BaMg7Zn4O12 (space group P3m1), (01-12) surface plane by r²SCAN => surface energy 0.6 J/m2
cubic antiperovskite Ca3AuN by r2SCAN+rVV10 => bulk modulus 62 GPa
cesium tetraperoxotantalate (space group I-42m) by r2SCAN+rVV10 => net magnetic moment 0.0 μB/atom
AgAsO3 (space group C2/c) by r²SCAN => shear modulus 11 GPa, Young's modulus 31 GPa
BaMnS2 (space group Pnma) by r²SCAN => bulk modulus 48 GPa
BaNb8O14 (space group Pbam), neutral vacant oxygen site (Vac_{O}) by r²SCAN => change of the net moment by a vacancy 0.00 μB
SrGaN (space group P4/nmm), (001) surface by r²SCAN => surface energy 0.7 J/m2
MnFe6Si (space group Cmmm) by r²SCAN => largest atomic moment 3.74 μB, magnetisation 1.24 T, size of the spin polarisation at Fermi level 40 %, lead of parallel spins over the best other order -19 meV per magnetic atom
Ba15Hf16SnO48 (space group I4mm) by r2SCAN0 => calculated band gap 5.5 eV
ordered Mg0.75Hg0.25Te (space group P-43m), (100) surface plane by r²SCAN => surface energy 0.3 J/m2
BaMgO2 (space group Pnma) by r²SCAN => density 5.39 g/cm³, energy above competing phases 101 meV/atom, cohesive energy 5.12 eV/atom
In2SnSe4 (space group Cc) by the study of doping limits (r2SCAN+rVV10, against HSE06's band edges) => p-type doping limit above the valence-band top 0.45 eV
Ag2IF·H2O (space group P2_1) by HSE => calculated least direct gap 2.26 eV
stannite Cu2BeSnS4, (001) surface plane by HSE06, as a correction to r2SCAN => electron affinity by HSE06 3.98 eV, ionisation energy by HSE06 at the most stable face 5.27 eV
SrPH (space group Pnma) by HSE => calculated least direct gap 1.61 eV, calculated band gap with spin-orbit coupling 1.47 eV, density 3.15 g/cm³, energy above competing phases 9 meV/atom
SrCuF4 (space group I4/mcm) by HSE => calculated least direct gap 5.63 eV